When a (102)-oriented surface of Sr$_{2}$TeF$_{2}$ [I4/mmm, no. 139] is calculated with r²SCAN, the surface energy is 0.56 J/m².

When a (001)-oriented surface of Ag$_{2}$MgSnSe$_{4}$ [P$\bar{4}$2m, no. 111] is calculated with r²SCAN, the surface energy is 0.22 J/m².